{"formula": "VTiSrBaO6", "sg": "Pmmm", "xc": "PBE", "mean separation ⟨d⟩ between barium and its 12 closest neighbors [angstrom]": 2.806}